Calculated properties

At the r²SCAN, from the optical spectrum level, Mg3NiPt2Sn3 (I-4m2) (wavelength: 633, thickness: 10) shows a Drude plasma frequency of 6.52 eV.
According to r²SCAN, from the optical spectrum, Ca1 Ge1 Sb2 (No. 123) has a Drude plasma frequency of 7.53 eV.
At the r²SCAN, from the optical spectrum level, cubic TiC shows a Drude plasma frequency of 3.82 eV.
According to r²SCAN, from the optical spectrum, Pd5In4Ga (P4/mmm) has a Drude plasma frequency of 7.24 eV.
According to r²SCAN, from the optical spectrum, Ag1 Ca2 Mg3 (No. 194) has a Drude plasma frequency of 4.51 eV.
At the r²SCAN+rVV10, from the optical spectrum level, As2 Ba1 Cu4 (No. 166) shows a Drude plasma frequency of 3.03 eV.
According to r²SCAN, from the optical spectrum, Ca1 Se2 Y1 (No. 123) has a Drude plasma frequency of 4.66 eV.
At the r²SCAN+rVV10, from the optical spectrum level, Au3InSb2 (P-62m) shows a Drude plasma frequency of 4.66 eV.